Zr<sub>2</sub>Co<sub>3</sub>Ni<sub>3</sub> [Pmmm] was studied in BEEF-vdW, where its DOS within ~0.4 eV of E<sub>F</sub> equals 0.815 states/eV per atom, its spin polarisation of the electronic states near the Fermi level equals -52.07 % and its maximum spin magnetic moment on a single atom equals 0.891 μB.